We ran PBE on Rb₂CdSeSO₆ (No. 166) and found that its theoretical lowest direct bandgap is 3.073 eV.
We ran PBEsol on Li₆MgI₈ (No. 225) and found that its theoretical lowest direct bandgap is 3.414 eV.
We ran PBEsol on Si₆Ge₅Sn (No. 8) (+4.5% shear strain between [010] and [100]) (remark: doubtful: the gap is so narrow that the bands may be crossed or inverted) and found that its theoretical lowest direct bandgap is 0.103 eV.
We ran GW (G0W0@PBE) on TaNbO5 (Pm) (+2% uniaxial strain along [001]) and found that its theoretical lowest direct bandgap is 4.240 eV.
When Ga₂AlP₂As (No. 156) (-2% uniaxial strain along [1-100]) is calculated with PBEsol, the theoretical lowest direct bandgap is 1.366 eV.
When CuAu-ordered GaAlN₂ (+2% biaxial strain in the (001) plane) is calculated with SCAN, the theoretical lowest direct bandgap is 3.227 eV.
In the lab, SnO2 (P42/mnm) shows a band gap of 3.6 eV (bulk). When SnO₂ (No. 15) is calculated with PBE, the theoretical lowest direct bandgap is 0.996 eV.
We ran GW (G0W0@PBE) on 1T-HfS₂ (-3.6% biaxial strain in the (0001) plane) and found that its theoretical lowest direct bandgap is 2.372 eV.
When HfSiC₂ (No. 160) is calculated with PBE0, the theoretical lowest direct bandgap is 2.773 eV.
As measured, unstrained SnTe (Fm-3m) has a band gap of 0.18 eV. We ran revPBE on rock-salt SnTe (Fm-3m) (+1% biaxial strain in the (110) plane) (remark: doubtful: the gap is so narrow that the bands may be crossed or inverted) and found that its theoretical lowest direct bandgap is 0.161 eV.
As measured, unstrained In2O3 (bixbyite, Ia-3) has a band gap of 2.9 eV. When corundum-type In₂O₃ (+3.6% biaxial strain in the (0001) plane, other dimensions held) is calculated with PBE, the theoretical lowest direct bandgap is 0.627 eV.
When Pb2SiGeN4 (P3m1) (+2% biaxial strain in the (0001) plane) is calculated with HSE06@PBE, the theoretical lowest direct bandgap is 2.343 eV.